Calculated properties

Task: estimate the r2SCAN meta-GGA result for YMn6Ge6 (P6/mmm).
Answer: elastic constant (C11) 262 GPa, elastic constant (C12) 63.6 GPa, elastic constant (C13) 56.1 GPa, elastic constant (C33) 317 GPa and elastic constant (C44) 82.9 GPa